First-principles data

[hybrid DFT (HSE06)] NaClF (I4/mmm), +1.6% biaxial strain in the (110) plane: strain perpendicular to the (110) plane = -1.087 %
[DFT (r2SCAN)] HfZr2Ag (#123), +2% equibiaxial strain in (110): strain perpendicular to the (110) plane = -2.389 %
[hybrid DFT (HSE06)] chalcopyrite silver gallium sulfide (#122), +1.6% equibiaxial strain in (110): strain perpendicular to the (110) plane = -1.383 %
[DFT (PBEsol)] Fe2CoNi (P4/mmm), -3% biaxial strain in the (110) plane: strain perpendicular to the (110) plane = 2.162 %
[DFT (r2SCAN)] chrome carbide (#127), +1.5% equibiaxial strain in (110): strain perpendicular to the (110) plane = -1.262 %
[DFT (PBEsol)] AlBN2 (#115), +3% equibiaxial strain in (110): strain perpendicular to the (110) plane = -2.711 %
[DFT (r2SCAN)] Sc2Pd2Pb (#127), +1.5% equibiaxial strain in (110): strain perpendicular to the (110) plane = -1.481 %
[DFT (r2SCAN)] Zn2InSb2 (I4/mmm), +1.2% biaxial strain in the (110) plane: strain perpendicular to the (110) plane = -1.530 %
[DFT (r2SCAN)] SrHg2Ga2 (#129), -1% equibiaxial strain in (110): strain perpendicular to the (110) plane = 0.885 %
[DFT (r2SCAN)] Sc2Hf5ZrN8 (#139), -1% equibiaxial strain in (110): strain perpendicular to the (110) plane = 0.419 %
[DFT (r2SCAN)] Zr2ScFe2Cu (I4mm), +2.4% biaxial strain in the (110) plane: strain perpendicular to the (110) plane = -1.503 %
[DFT (r2SCAN)] HfTiCu (#129), -1.5% equibiaxial strain in (110): strain perpendicular to the (110) plane = 1.518 %